First-principles data

[PBE0-D3(BJ) on r²SCAN+rVV10 geometries] a-SiC:H with 42 at.% H (modeled as Si40C44H60), reaction Si-C + H2 → Si-H + H-C of one molecule with one Si-C bond, at one representative 1.88 Å Si–C bond, attacked Si coordinated by 1 H and 3 C, leaving C by 2 H and 2 Si at 108°, 111° and 112° to that bond (remark: not checked against measurements; the glass is a bond-switching model): reactant complex energy with respect to the isolated molecule and the empty glass = 0.14 eV
[rev-vdW-DF2 on r²SCAN+rVV10 geometries] organosilicate glass (SiCOH) with 25% of its bridges as Si-CH2-Si (Si32C16O48H32 model), reaction Si-O + HF → Si-F + H-O of one molecule with one Si-O bond, attack at the Si of one SiO4 unit, 1.62 Å bond picked for low final-state energy, leaving O shared by 2 Si with a bridging angle of 162° (remark: not checked against measurements; the glass is a bond-switching model): reactant complex energy with respect to the isolated molecule and the empty glass = -0.30 eV
[r²SCAN+rVV10] densified SiO2 glass, reaction Si-O + HF → Si-F + H-O of one molecule with one Si-O bond, for cleavage of one 1.65 Å bond selected for a low transition-state energy, where the attacked Si has 4 O neighbors and the departing O has 2 Si neighbors, with an Si–O–Si angle of 124° (remark: not checked against measurements; the glass is a bond-switching model): reactant complex energy with respect to the isolated molecule and the empty glass = -0.10 eV
[r²SCAN on r²SCAN+rVV10 geometries] Si44N62H26 supercell representing amorphous SiN:H with 20 at% H, reaction Si-N + H2S → Si-SH + H-N of one molecule with one Si-N bond, one site selected as typical, initial bond length 1.77 Å, attacked Si linked to 1 H and 3 N, leaving-group N to 3 Si at 106° and 126° to the bond being broken (remark: not checked against measurements; the glass is a bond-switching model): reactant complex energy with respect to the isolated molecule and the empty glass = 1.75 eV